Simulation summary

Zr3GeO8 [C2/m, monoclinic] by rigid-ion Morse (force field) => shear modulus (Hill average) 123.2 GPa, Young's modulus (Hill average) 319.6 GPa, Poisson's ratio (Hill average) 0.297, longitudinal speed of sound in a polycrystal 8.797 km/s, transverse speed of sound in a polycrystal 4.727 km/s, elastic Debye temperature 688.2 K
Be [P6_3/mmc, hexagonal] by SevenNet-l3i5 (machine-learned potential) => shear modulus (Hill average) 61.85 GPa, Young's modulus (Hill average) 160.9 GPa, elastic constant C11 227.2 GPa, elastic constant C12 124.7 GPa, elastic constant C13 76.99 GPa, elastic constant C33 210.5 GPa; vs experimental value: shear modulus = 147 GPa, Young's modulus = 287 GPa (298 K, I-70 grade), C11 = 299.4 GPa (hexagonal, single crystal, 75 K), C12 = 28 GPa (single crystal), C13 = 14 GPa (hcp, single crystal, 298 K), C33 = 336.4 GPa (hcp, single crystal)
zirconium platinum nickel germanide Zr4Pt3NiGe4 [R3m, rhombohedral] by MACE-MPA-0 (machine-learned potential) => shear modulus (Hill average) 57.28 GPa, Young's modulus (Hill average) 153.9 GPa, elastic constant C11 245.1 GPa, elastic constant C12 126.7 GPa, elastic constant C13 116.4 GPa, elastic constant C33 263.5 GPa
silver copper antimonide AgCu5Sb2 [Amm2, orthorhombic] by SevenNet-l3i5 (machine-learned potential) => shear modulus (Hill average) 16.54 GPa, Young's modulus (Hill average) 46.66 GPa
HgCdSTe [P3m1, trigonal] by Stillinger-Weber (force field) => shear modulus (Hill average) 20.66 GPa, Young's modulus (Hill average) 54.63 GPa, elastic constant C11 78.81 GPa, elastic constant C12 39.49 GPa, elastic constant C13 34.37 GPa, elastic constant C33 85.64 GPa
scandium copper aluminum oxide ScCu2AlO4 [C2/m, monoclinic] by MACE-MPA-0 (machine-learned potential) => shear modulus (Hill average) 59.15 GPa, Young's modulus (Hill average) 156.7 GPa, Poisson's ratio (Hill average) 0.325, longitudinal speed of sound in a polycrystal 6.987 km/s, transverse speed of sound in a polycrystal 3.558 km/s, elastic Debye temperature 523.1 K
W-Mo compound WMo3 [P2/m, monoclinic] by SevenNet-l3i5 (machine-learned potential) => shear modulus (Hill average) 53.67 GPa, Young's modulus (Hill average) 151.3 GPa
FeSi-type RuGe by MACE-MPA-0 (machine-learned potential) => shear modulus (Hill average) 87.08 GPa, Young's modulus (Hill average) 223.8 GPa, elastic constant C11 246.2 GPa, elastic constant C12 137.4 GPa, elastic constant C44 119.4 GPa
Ta-Ti-Al compound TaTiAl10 [P312, trigonal] by PET-OMat-S (machine-learned potential) => shear modulus (Hill average) 61.82 GPa, Young's modulus (Hill average) 153.3 GPa, elastic constant C11 160.1 GPa, elastic constant C12 62.20 GPa, elastic constant C13 61.66 GPa, elastic constant C33 194.3 GPa
Zn2HgS2Te [P3m1, trigonal] by PET-OMAD-S (machine-learned potential) => shear modulus (Hill average) 18.39 GPa, Young's modulus (Hill average) 49.67 GPa, elastic constant C11 76.78 GPa, elastic constant C12 37.37 GPa, elastic constant C13 40.88 GPa, elastic constant C33 116.7 GPa
NiZrF6 [Fm-3m] by MACE-MPA-0 (machine-learned potential) => shear modulus (Hill average) 38.57 GPa, Young's modulus (Hill average) 100.3 GPa, elastic constant C11 194.5 GPa, elastic constant C12 28.58 GPa, elastic constant C44 21.79 GPa, Poisson's ratio (Hill average) 0.301
indium gallium aluminum nitride In2GaAl3N6 [P31c, trigonal] by PET-MAD-S 1.6+D3(BJ) (machine-learned potential) => shear modulus (Hill average) 94.91 GPa, Young's modulus (Hill average) 243.6 GPa, highest zone-centre vibration of the computed cell 823.8 cm⁻¹, energy relative to the P31m order with 67% unlike pairs 10.17 meV/atom, Poisson's ratio (Hill average) 0.283, Vickers hardness (empirical estimate) 14.33 GPa
gallium aluminum arsenide Ga5AlAs6 [Cm, monoclinic] by SevenNet-0 (machine-learned potential) => shear modulus (Hill average) 27.53 GPa, Young's modulus (Hill average) 71.60 GPa
HfSiC2 [P3m1, trigonal] by MACE-MPA-0 (machine-learned potential) (remark: doubtful: it relaxed to a cell whose proportions differ from the given one's by over 8%) => shear modulus (Hill average) 51.35 GPa, Young's modulus (Hill average) 139.3 GPa, elastic constant C11 260.8 GPa, elastic constant C12 154.5 GPa, elastic constant C13 118.8 GPa, elastic constant C33 186.7 GPa
alpha-PbO2 by PET-OMat-S (machine-learned potential) => shear modulus (Hill average) 39.12 GPa, Young's modulus (Hill average) 104.1 GPa, Poisson's ratio (Hill average) 0.331, longitudinal speed of sound in a polycrystal 4.101 km/s, transverse speed of sound in a polycrystal 2.062 km/s, elastic Debye temperature 283.1 K
magnesium cadmium mercury selenide MgCdHgSe3 [P3m1, trigonal] by PBEsol => shear modulus (Hill average) 14.62 GPa, Young's modulus (Hill average) 39.95 GPa, elastic constant C11 75.75 GPa, elastic constant C12 41.21 GPa, elastic constant C13 35.06 GPa
B5N3As2 [Imm2, orthorhombic] by GFN1-xTB (tight binding) => shear modulus (Hill average) 194.2 GPa, Young's modulus (Hill average) 459.6 GPa, Poisson's ratio (Hill average) 0.184, longitudinal speed of sound in a polycrystal 10.27 km/s, transverse speed of sound in a polycrystal 6.391 km/s
Pt-Zn compound PtZn2 [Fm-3m, cubic] by MACE-MPA-0 (machine-learned potential) => shear modulus (Hill average) 13.39 GPa, Young's modulus (Hill average) 38.46 GPa, elastic constant C11 115.4 GPa, elastic constant C12 93.60 GPa, elastic constant C44 15.36 GPa, Poisson's ratio (Hill average) 0.436
Pt2CoIrSi4 [Pm] by PET-OMat-S (machine-learned potential) => shear modulus (Hill average) 87.49 GPa, Young's modulus (Hill average) 227.6 GPa, Poisson's ratio (Hill average) 0.301, longitudinal speed of sound in a polycrystal 5.289 km/s, transverse speed of sound in a polycrystal 2.824 km/s, elastic Debye temperature 387.3 K
hexagonal-diamond Ge [P63/mmc] by GFN1-xTB (tight binding) => shear modulus (Hill average) 30.99 GPa, Young's modulus (Hill average) 80.99 GPa, elastic constant C11 114.8 GPa, elastic constant C12 54.82 GPa, elastic constant C13 40.29 GPa, elastic constant C33 128.2 GPa; vs experimental value: Ge (Fd-3m): Young's modulus = 131.6 GPa (isotropic aggregate from single-crystal elastic constants); Ge (diamond cubic, Fd-3m): shear modulus = 52 GPa (300 K, square root of c44(c11-c12)/2 from single-crystal constants)
Au-Zn-Ga compound AuZnGa [F-43m, cubic] by MACE-MPA-0 (machine-learned potential) => shear modulus (Hill average) 7.35 GPa, Young's modulus (Hill average) 21.31 GPa, elastic constant C11 73.74 GPa, elastic constant C12 69.31 GPa, elastic constant C44 15.43 GPa, Poisson's ratio (Hill average) 0.450
zinc lead telluride Zn3PbTe4 [P6_3mc, hexagonal] by PBEsol => shear modulus (Hill average) 3.75 GPa, Young's modulus (Hill average) 10.92 GPa, elastic constant C11 48.42 GPa, elastic constant C12 32.28 GPa, elastic constant C13 35.51 GPa
ZrSiO [P4/nmm, tetragonal] by MACE-MPA-0 (machine-learned potential) => shear modulus (Hill average) 111.3 GPa, Young's modulus (Hill average) 284.1 GPa, elastic constant C11 333.5 GPa, elastic constant C12 178.4 GPa, elastic constant C13 113.8 GPa, elastic constant C33 429.3 GPa
indium gallium aluminum phosphide InGaAl2P4 [P3m1, trigonal] by LDA => shear modulus (Hill average) 43.08 GPa, Young's modulus (Hill average) 110.3 GPa, elastic constant C11 145.9 GPa, elastic constant C12 57.38 GPa, elastic constant C13 43.25 GPa
zirconium tungsten silicide ZrWSi2 [Pmmm, orthorhombic] by PET-OMAD-S (machine-learned potential) => shear modulus (Hill average) 68.07 GPa, Young's modulus (Hill average) 179.9 GPa, Poisson's ratio (Hill average) 0.322, longitudinal speed of sound in a polycrystal 5.449 km/s, transverse speed of sound in a polycrystal 2.794 km/s, elastic Debye temperature 371.5 K
InB4Sb5 [R3m] by MACE-MPA-0 (machine-learned potential) => shear modulus (Hill average) 27.49 GPa, Young's modulus (Hill average) 74.33 GPa, elastic constant C11 148.7 GPa, elastic constant C12 68.28 GPa, elastic constant C13 59.97 GPa, elastic constant C33 99.46 GPa
Nb-V-Ru compound Nb3V3Ru2 [R3m, rhombohedral] by PET-OMat-S (machine-learned potential) => shear modulus (Hill average) 71.96 GPa, Young's modulus (Hill average) 193.7 GPa, elastic constant C11 299.5 GPa, elastic constant C12 155.9 GPa, elastic constant C13 173.2 GPa, elastic constant C33 282.5 GPa
Al8Te4Se3S [P3m1, trigonal] by PET-OMat-S+D3(BJ) (machine-learned potential) => shear modulus (Hill average) 16.92 GPa, Young's modulus (Hill average) 42.24 GPa, elastic constant C11 80.24 GPa, elastic constant C12 20.95 GPa, elastic constant C13 8.86 GPa, elastic constant C33 36.52 GPa
W-Ta compound WTa6 [Fmmm, orthorhombic] by EAM (force field) => shear modulus (Hill average) 76.03 GPa, Young's modulus (Hill average) 203.1 GPa, Poisson's ratio (Hill average) 0.336, longitudinal speed of sound in a polycrystal 4.243 km/s, transverse speed of sound in a polycrystal 2.110 km/s, elastic Debye temperature 270.8 K
tantalum niobium phosphide TaNb4P5 [P-6m2, hexagonal] by PET-OMat-S (machine-learned potential) => shear modulus (Hill average) 117.7 GPa, Young's modulus (Hill average) 291.7 GPa, elastic constant C11 270.1 GPa, elastic constant C12 119.8 GPa, elastic constant C13 125.5 GPa, elastic constant C33 436.8 GPa
tantalum vanadium carbide Ta3VC4 [P2_1/m, monoclinic] by PET-OMAD-S (machine-learned potential) => shear modulus (Hill average) 167.5 GPa, Young's modulus (Hill average) 422.1 GPa
In5B2P4As3 [R3m, rhombohedral] by PET-OMat-S (machine-learned potential) => shear modulus (Hill average) 13.33 GPa, Young's modulus (Hill average) 37.26 GPa, elastic constant C11 65.63 GPa, elastic constant C12 59.97 GPa, elastic constant C13 40.13 GPa, elastic constant C33 146.2 GPa